Computed values

Ba3ZnON2 [P4/mmm], Al on Zn's site, in the growth that favours it most by r²SCAN with HSE06 band edges => formation energy ΔE$_{f}$ with the Fermi level at the center of the bandgap 1.35 eV
OSc$_{4}$Zr [C2/c], (301) face, terminated by OSc4Zr over OSc4Zr by r²SCAN => average surface stress (f$_{xx}$ + f$_{yy}$)/2 (positive in tension) 1.7 N/m
SmSI [R-3m], (0001) surface, ending in I over Sm by r²SCAN+rVV10 (remark: 4f levels left out) => cleavage energy per unit area 12.5 meV/Å², average surface stress (f$_{xx}$ + f$_{yy}$)/2 (positive in tension) 0.0 N/m
delafossite CuAlO2 [R-3m], interstitial O by r²SCAN with HSE06 band edges => luminescence band width at 300 K for capture of a hole by the defect with charge -1 0.39 eV